Calculated properties

Within PBE, hexagonal Na$_6$MnAs$_4$ in P6$_3$mc, No. 186 is found to have a ΔH$_f$ of -0.3 eV/atom.

Within PBEsol, monoclinic In$_5$GaAl$_2$As$_6$Sb$_2$ in Pm, No. 6 is found to have a ΔH$_f$ of -0.2 eV/atom.

Within r2SCAN, tetragonal CsLiCuF$_4$ in P4/mmm, No. 123 (remark: doubtful: it includes the strain energy of another functional's geometry) is found to have a ΔH$_f$ of -2.4 eV/atom.

Within PW91, orthorhombic TaNbO$_4$ in Cmmm, No. 65 (remark: doubtful: it includes the strain energy of another functional's geometry) is found to have a ΔH$_f$ of -2.6 eV/atom.

rhombohedral CaRuN$_2$ in R3m, No. 160 was studied in r²SCAN+rVV10 (remark: doubtful: it includes the strain energy of another functional's geometry), where its ΔH$_f$ equals -0.2 eV/atom.

Within PET-OMAD-S (machine-learned potential), hexagonal MoN in P6$_3$/mmc, No. 194 (remark: doubtful: it includes the strain energy of another functional's geometry) is found to have a ΔH$_f$ of -0.6 eV/atom. Measurements on MoN (phase not stated) find a formation enthalpy of -17 kcal/mol.

Within RPBE, trigonal Ga$_2$NP in P3m1, No. 156 (remark: doubtful: it includes the strain energy of another functional's geometry) is found to have a ΔH$_f$ of 0.0 eV/atom.

Within r²SCAN+rVV10, tetragonal W$_2$Si$_3$C$_5$ in I$\bar{4}$m2, No. 119 (remark: doubtful: it includes the strain energy of another functional's geometry) is found to have a ΔH$_f$ of 0.1 eV/atom.

Within PBEsol, rhombohedral CdMnSSe in R3m, No. 160 is found to have a ΔH$_f$ of -0.4 eV/atom.

hexagonal HfTi$_5$N$_6$ in P$\bar{6}$m2, No. 187 was studied in AM05 (remark: doubtful: it includes the strain energy of another functional's geometry), where its ΔH$_f$ equals -2.0 eV/atom.

orthorhombic Li$_2$PbTiSe$_4$ in Pmm2, No. 25 was studied in PBE, where its ΔH$_f$ equals -0.9 eV/atom.

GaAlSb2 in Ima2 was studied in optB88-vdW (remark: doubtful: it includes the strain energy of another functional's geometry), where its ΔH$_f$ equals -0.2 eV/atom.

hexagonal AuScO$_2$ in P6$_3$/mmc, No. 194 was studied in PBEsol, where its ΔH$_f$ equals -2.3 eV/atom.

rhombohedral Ga$_5$B$_2$N$_7$ in R3m, No. 160 was studied in PET-OMat-S (machine-learned potential), where its ΔH$_f$ equals -0.4 eV/atom.

tetragonal CsYO$_2$ in P4mm, No. 99 was studied in LDA, where its ΔH$_f$ equals -2.5 eV/atom.

Within SevenNet-0+D3(BJ) (machine-learned potential), orthorhombic LaLuAl$_2$O$_6$ in Pmma, No. 51 (Pmma configuration, 33% heteroatomic pairs) is found to have a ΔH$_f$ of -3.4 eV/atom.

trigonal Ru$_2$IrCo in P3m1, No. 156 was studied in PBE, where its ΔH$_f$ equals 0.0 eV/atom.

Within PBEsol, rhombohedral Ta$_2$Ru$_2$Ni$_3$Si$_8$ in R3m, No. 160 is found to have a ΔH$_f$ of -0.3 eV/atom.

Ba2HfNbO6 in P4/mmm was studied in PBE, where its ΔH$_f$ equals -3.2 eV/atom.

trigonal Cu$_2$ZnSiO$_4$ in P$\bar{3}$m1, No. 164 was studied in SevenNet-l3i5 (machine-learned potential), where its ΔH$_f$ equals -1.0 eV/atom.

Within LAK, orthorhombic PtNi$_3$Si$_4$ in Cmmm, No. 65 (remark: doubtful: it includes the strain energy of another functional's geometry) is found to have a ΔH$_f$ of -0.1 eV/atom.

orthorhombic Pb$_2$ZrTiO$_6$ in Pmm2, No. 25 was studied in PBE, where its ΔH$_f$ equals -2.4 eV/atom.

Within PBE+D3(BJ), trigonal Ga$_3$P$_2$Sb in P3m1, No. 156 is found to have a ΔH$_f$ of -0.2 eV/atom.

Li2TaAsO6 in P4/m was studied in PBE, where its ΔH$_f$ equals -1.9 eV/atom.